- magnesium zinc oxide (Mg3ZnO4) (Pm-3m), -4.5% [111] uniaxial strain, lateral dimensions fixed: rigid-ion Morse (force field) E_strained − E_unstrained 19.76 meV atom⁻¹, uniaxial stress (tension positive) -15.27 GPa
- Ba2CdTeO6 (R-3), +3.6% biaxial strain in the (0001) plane: GGA-PBEsol E_strained − E_unstrained 22.68 meV atom⁻¹, ⟨σ_∥⟩ (tension positive) 6.747 GPa
- scandium oxide (ScO2) (C2/m), +3% [100] uniaxial strain, lateral dimensions fixed: optB88-vdW E_strained − E_unstrained 9.311 meV atom⁻¹, uniaxial stress (tension positive) 9.666 GPa
- strontium calcium iridium germanide (SrCaIr4Ge4) (Cmmm), under biaxial strain of +0.5% in the (001) plane: PET-OMat-S (machine-learned potential) E_strained − E_unstrained 0.622 meV atom⁻¹, ⟨σ_∥⟩ (tension positive) 1.039 GPa
- MgBaOPo (P63mc), +3% (0001) biaxial strain, out-of-plane dimension fixed: r²SCAN E_strained − E_unstrained 15.37 meV atom⁻¹, ⟨σ_∥⟩ (tension positive) 2.691 GPa
- AlGa3P2Sb2 (R3m), uniaxially strained by +2.4% along [11-20]: r²SCAN E_strained − E_unstrained 3.804 meV atom⁻¹, uniaxial stress (tension positive) 2.166 GPa
- CsCl-type RuV, +3% (110) biaxial strain, out-of-plane dimension fixed: SevenNet-l3i5 (machine-learned potential) E_strained − E_unstrained 36.86 meV atom⁻¹, ⟨σ_∥⟩ (tension positive) 13.25 GPa
- C (Fd-3m), +2.4% uniaxial strain along [111]: r²SCAN E_strained − E_unstrained 11.79 meV atom⁻¹, uniaxial stress (tension positive) 27.18 GPa
- aluminum antimonide (AlSb) (P63/mmc), under biaxial strain of +2% in the (0001) plane: HSEsol (remark: doubtful) E_strained − E_unstrained 5.764 meV atom⁻¹
- CdZnSi2As4 (I-4), +1% biaxial strain in the (100) plane: GGA-PBEsol E_strained − E_unstrained 1.446 meV atom⁻¹, ⟨σ_∥⟩ (tension positive) 1.021 GPa
- calcium platinum lead oxide (CaPtPb2O6) (Cmmm), uniaxially strained by +1.5% along [100]: GGA-PBEsol E_strained − E_unstrained 1.587 meV atom⁻¹, uniaxial stress (tension positive) 2.365 GPa
- gallium aluminum nitride (GaAlN2) (R3m), under biaxial strain of +3.6% in the (0001) plane: GGA-PBEsol E_strained − E_unstrained 37.10 meV atom⁻¹, ⟨σ_∥⟩ (tension positive) 14.59 GPa
- Zn4MgS3Te2 (Imm2), uniaxially strained by +2% along [100]: GGA-PBEsol E_strained − E_unstrained 2.073 meV atom⁻¹, uniaxial stress (tension positive) 1.416 GPa
- indium gallium aluminum nitride (InGaAl2N4) (P-42m), under biaxial strain of -1% in the (001) plane: GGA-PBEsol E_strained − E_unstrained 1.771 meV atom⁻¹, ⟨σ_∥⟩ (tension positive) -2.372 GPa
- rubidium chromium sulfide (RbCrS2) (R3m), +2% (10-10) biaxial strain, out-of-plane dimension fixed: SevenNet-l3i5 (machine-learned potential) E_strained − E_unstrained 6.644 meV atom⁻¹, ⟨σ_∥⟩ (tension positive) 2.336 GPa
- paratellurite (TeO2), uniaxially strained by +2.4% along [100]: MACE-MPA-0 (machine-learned potential) E_strained − E_unstrained 0.739 meV atom⁻¹, uniaxial stress (tension positive) 0.628 GPa
- cobalt aluminum germanide (Co2AlGe2) (P-3m1), under biaxial strain of +2% in the (0001) plane: PET-OMat-S (machine-learned potential) E_strained − E_unstrained 7.812 meV atom⁻¹, ⟨σ_∥⟩ (tension positive) 4.357 GPa
- barium yttrium fluoride (BaYF5) (P4/mmm), under biaxial strain of -1.5% in the (001) plane: r2SCAN+D3(BJ) E_strained − E_unstrained 4.189 meV atom⁻¹, ⟨σ_∥⟩ (tension positive) -3.286 GPa
- rhombohedral BN, uniaxially strained by -1% along [11-20]: rev-vdW-DF2 E_strained − E_unstrained 2.405 meV atom⁻¹, uniaxial stress (tension positive) -8.569 GPa
- MgCN2 (P63/mmc), +2.25% shear strain between [1-100] and [0001]: DFT-LDA E_strained − E_unstrained 0.059 meV atom⁻¹, tangential stress 0.084 GPa
- Li6S2Se (I4/mmm), +1.5% (001) biaxial strain, out-of-plane dimension fixed: r²SCAN E_strained − E_unstrained 2.217 meV atom⁻¹, ⟨σ_∥⟩ (tension positive) 1.420 GPa
- Al2In2PAs3 (P-4m2), under biaxial strain of +1% in the (110) plane: PET-MAD-S 1.6+D3(BJ) (machine-learned potential) E_strained − E_unstrained 1.434 meV atom⁻¹, ⟨σ_∥⟩ (tension positive) 0.909 GPa
- Mg2CdZnO4 (Cm), +1% biaxial strain in the (001) plane: GGA-PBEsol E_strained − E_unstrained 1.176 meV atom⁻¹, ⟨σ_∥⟩ (tension positive) 1.461 GPa
- HgNa2SiS4 (I-42m), uniaxially strained by -1.5% along [110]: PET-OMAD-S (machine-learned potential) E_strained − E_unstrained 0.987 meV atom⁻¹, uniaxial stress (tension positive) -0.899 GPa